gaseous SbH2(NEt2) (name: (diethylamido)dihydridoantimony) was studied in ωB97X-D3(BJ), where its zero-point vibrational energy (ZPVE) equals 4.188 eV.
A C atom (in C2H2; bonded to H and C, and to Si of the surface) of reacted C2H2 (turned into C2H2Cl (with Cl from the slab, on Si)) on Cl/Si(100)-(2×1) (1 ML, one Cl per dimer atom) (coverage 0.85 × 10¹⁴ cm⁻²) was studied in r2SCAN ΔSCF on r2SCAN+rVV10 geometries (remark: other products may be lower), where its binding energy E_b of the carbon 1s level with respect to the vacuum level of the surface without adsorbates (calibrated to one measured line) equals 289.15 eV.
Within PBEsol on HSE06 geometries, a Be-for-Ga substitution neighboring a Ga vacancy defect (Be_{Ga}–Vac_{Ga}) in β-Ga2O3 (S = 1/2 center of charge -1 and roughly C1 symmetry, on one Ga site coordinated by 4 O at 1.84 Å on average and another by 6 O at 2.00 Å on average) (remark: this charge is never the stable one; the ground state is unsure) is found to have a total net spin on beryllium atoms of 0.00 electrons, a total net spin on gallium atoms of 0.01 electrons and a total net spin on oxygen atoms of 0.99 electrons.
Within HSE06 (partly with r2SCAN force constants) + T-matrix and Boltzmann transport, interstitial Fe in α-Al2O3 (space group R-3c) (charge +3, 1 unpaired electron, no free-carrier scattering, averaged over directions) (remark: the same calculation in r2SCAN missed its lab check on dopants that give free carriers; the defect's scattering is probably a little low; leaves out scattering by the defect's spin or reorientation) is found to have a lattice thermal conductivity (LTC) with 1 × 10^17 defects/cm^3 at T = 300 K of 37.3 W/(m·K), a lattice component of the thermal conductivity at 300 K with 1 × 10¹⁸ defects per cm³ of 37.1 W/(m·K), a lattice thermal conductivity at 300 K for a defect concentration of 1 × 10¹⁹ cm⁻³ of 35.6 W/(m·K), a κ_latt(300 K) at a defect concentration of 1×10²⁰ cm⁻³ of 27.0 W/(m·K) and a κ_L at 300 K with 1 × 10²¹ defects/cm³ of 13.2 W/(m·K).